First-principles data

[r2SCAN] D019 MoIr₃: theoretical density = 19.43 g/cc, signed distance to the hull of all other phases (positive above) = -68 meV atom⁻¹, E_coh = 7.09 eV per atom, density of states at the Fermi energy = 0.53 per eV per atom
[Eliashberg theory (on r2SCAN's linear response, with PBEsol's spin-orbit correction)] CsCl-type CaTl: product λ⟨ω²⟩ of EPC constant and mean square phonon frequency in r2SCAN, with any SOC correction = 45 meV², logarithmic average phonon frequency ω_log in r2SCAN, including any spin-orbit correction = 6.4 meV
[r2SCAN] ZrMo7 (P4/mmm), (100) surface: surface energy = 2.75 J m-2
[r2SCAN] CrB-type scandium monosilicide: theoretical density = 3.35 g/cc, signed distance to the hull of all other phases (positive above) = -78 meV atom⁻¹, density of states at the Fermi energy = 0.48 per eV per atom; vs observed: density 3.36 g/cm³ (CrB type)
[r2SCAN] tetragonal Ta₄BeAl (P4/mcc): mean atomic volume = 15.9 Å³/atom
[r2SCAN] tetragonal lithium aluminum selenide (I4̄2d): theoretical density = 3.43 g/cc, signed distance to the hull of all other phases (positive above) = -101 meV atom⁻¹, E_coh = 3.82 eV per atom
[r2SCAN] tetragonal LaRh₂B₂C (I4/mmm): ρ(300 K) for 8 nm × 8 nm wire (r2SCAN, SOC-corrected where applicable) = 28.4 μΩ·cm, r2SCAN Drude scattering time τ of electrons at room temperature, including any SOC correction = 15.6 fs, electrical resistivity due to phonon scattering at 77 K in the Ziman approximation, using r2SCAN with any correction for spin-orbit interaction = 2.20 μΩ·cm, plasma energy ħω_p (r2SCAN) = 4.45 eV, temperature coefficient of the phonon-limited resistivity at room temperature (r2SCAN, with any spin-orbit correction) = 0.402 % per K, resistivity along the most resistive direction divided by that along the least resistive (r²SCAN, any spin-orbit correction included) = 1.70
[HSE06] rhombohedral Mg₄CdS₅ (R3m): formation energy = -1.41 eV per atom